DFT results

compound; space group; system; functional; result
W8Hf; I4/mmm; -; DFT-r2SCAN; mean atomic volume 16.3 Å^3/atom
W3TeF16; P-1; NM calculation; r2SCAN+rVV10; "theoretical density 5.29 g/cm³; E_coh 4.75 eV per atom"